a-SiO2 with OH coverage of 4.1 nm⁻², C atom (in a molecule with no bond to the surface; bonded to O and 2 C) of intact adsorbed acetone, surface coverage 0.69 nm⁻²
functional: r2SCAN on r2SCAN+rVV10 geometries
remark: one small patch, and a learned potential made the glass; the surface is metastable, as it has a lower form; at best metastable, as a reacted form is lower
C Bader charge (ground state): 0.94 e